double perovskite Ba2CaMoO6, (100) facet
functional: DFT (r2SCAN)
remark: from the mean of two faces 1.0 eV apart; about 0.4 eV more on a face of like energy
semilocal ionisation energy: 5.18 eV
semilocal electron affinity: 2.68 eV

Cu3VO6 (space group Cmc2_1)
functional: r2SCAN, with HSE06's ε∞
static permittivity: 11